## gas-phase ion-pair formation e⁻ + MgH(iPr) → Mg(iPr)⁺ + H⁻ + e⁻
r2SCAN-D4//ωB97X-D3(BJ) results
remark: not checked against measurements
thermochemical threshold energy at 0 K: 8.45 eV

## fcc Al(111) surface with one Ta adatom per surface cell, 111 Å² surface cell
LAK + Boltzmann transport results
remark: the same calculation in r2SCAN missed its lab check
diffuseness 1 - p of electron scattering (share of drift momentum lost, 0 if specular): 0.826
added resistivity times thickness per surface of a thick film: 7.98 μΩ cm nm
diffuse-scattering cross-section per defect: 38.5 Å²
rise in resistivity times thickness over the clean surface's, scaled to one defect per nm²: 3.72 μΩ cm nm

## Si-N bond breaking by HF(aq) in SiCN modeled as a Si(NH2)3-N(CH3)SiH3 cluster, 3 further explicit waters, etchant at 1 mol/L, associative path
ωB97M-V/SMD//B3LYP-D4 results
remark: this method missed its lab check
electronic energy of the reactant complex relative to the separated reactants: -63.5 kJ/mol
electronic energy of the first transition state relative to the separated reactants (Si-F forms): -50.5 kJ/mol
electronic energy of the first intermediate relative to the separated reactants (adduct): -115.8 kJ/mol
electronic energy of the second transition state relative to the separated reactants (H transfer): -69.1 kJ/mol
electronic energy of the second intermediate relative to the separated reactants (adduct): -68.6 kJ/mol
electronic energy of the third transition state relative to the separated reactants (H transfer): -55.1 kJ/mol

## reaction Mo(CH2CHCH2)Cp(CO)2* + O* → Mo(cyclo[CCHCHCHCH])(CH2CHCH2)(CO)2* + OH* on Mo(110)
harmonic transition-state theory on r2SCAN+rVV10//rev-vdW-DF2 results
remark: the same calculation in rev-vdW-DF2 missed its lab check on barriers
log10 of the forward rate constant in s⁻¹ (200 °C, per site at unit coverages): -4.9
log10 of the forward rate constant in s⁻¹ (300 °C, per site at unit coverages): -1.9
log10 of the forward rate constant in s⁻¹ (400 °C, per site at unit coverages): 0.3
log10 of the backward rate constant in s⁻¹ (300 °C, per site at unit coverages): 0.8

## gas-phase reaction Si(NMe2)3(NEt2) → Si(NHEt)(NMe2)3 + C2H4
CCSD(T)//PBE0-D3(BJ) results
remark: not checked against measurements
activation enthalpy at 298 K (one step): 283.5 kJ/mol

## (101)-oriented alpha-cristobalite SiO2 with 4.9 Q3 Si-OH surface sites per nm², band of the twist of SiH2 bonded to I and O (mixed with the rock of SiH2 bonded to I and O; one mode per cell) at the reacting site after the step O-H* + SiH2I2 → O-SiH2I* + HI, 1.6 nm² cell
rev-vdW-DF2 results
remark: such values missed their lab check in r2SCAN+rVV10; the product may have lower forms
harmonic wavenumber: 700 cm-1

## amorphous oxide with a metal composition of In:Ga:Zn = 4:2:3, In atom (bonded to 6 O; 2.98 Å from the defect) at interstitial H (charge -1; as H on metal; nearest metals Zn at 1.6 Å, In at 2.1 Å, In at 2.9 Å, In at 3.0 Å and In at 3.1 Å)
r2SCAN results
remark: such values missed their lab check, which had only other elements; a learned potential made the glass; usually not the lowest form at this charge
quadrupole coupling C_Q of ¹¹⁵In: 158 MHz
field-gradient asymmetry η: 0.40

## C2H6 adsorbed on N-terminated ε-TaN(10-11)
r2SCAN+rVV10//rev-vdW-DF2 results
remark: the same calculation in rev-vdW-DF2 missed its lab check
adsorption energy (negative if bound): -0.69 eV
formation energy (against CH4(g) and H2(g)): 0.11 eV

## gaseous SFBr, name: bromofluorosulfur
PBE0-D3(BJ)//ωB97X-D3(BJ) results
adiabatic ionization energy: 9.35 eV

## W(110) (clean surface), reaction HfCl4 → HfCl3* + Cl* at a full inhibitor layer of butanal (bound by butanal → C4H7O* + ½ H2; 4.0 per nm²), less one molecule per cell,, 1.48 nm² cell, gas at 10 Pa
transition-state theory on optB88-vdW//r2SCAN+rVV10 results
remark: not checked against measurements; with estimated vibrations
log10 of the rate constant of the reaction from the adsorbed state in s⁻¹ (250 °C): 11.9

## amorphous indium zinc oxide with an atomic In:Zn ratio of 1:5, Zn atom (with a share of the trapped electrons; neighbours O at 1.98, 1.99 and 2.00 Å; nearest metal In at 2.60 Å; 2.25 Å from the defect) at interstitial H (charge -1; as a hydroxyl; nearest metals Zn at 2.3 Å, Zn at 2.3 Å, Zn at 2.6 Å, Zn at 2.7 Å and Zn at 2.9 Å)
LAK ΔSCF on r2SCAN geometries results
remark: not checked against measurements; a learned potential made the glass; it may ionize in a larger cell; metals trap two of the electrons, and in HSE06 such forms are almost never as stable as charge +1; without the cell's charged background, about 0.2 eV higher per unit of positive charge
core-level Zn 2p binding-energy shift (relative to its element's mean in the defect-free film): -0.33 eV

## gaseous As(CF3)2, name: bis(trifluoromethyl)arsenic
ωB97X-D3(BJ) results
As-C distance (center to ligand): 2.009 Å
C-As-C angle: 95 degrees